DFT results

With mBEEF, we obtain for Eu$_2$IrPt$_3$ (R$\bar{3}$m, rhombohedral) (remark: doubtful: it includes the strain energy of another functional's geometry) a mixing energy relative to EuPt$_2$ and EuIr$_2$ in the Fd$\bar{3}$m structure of 10.71 meV atom⁻¹.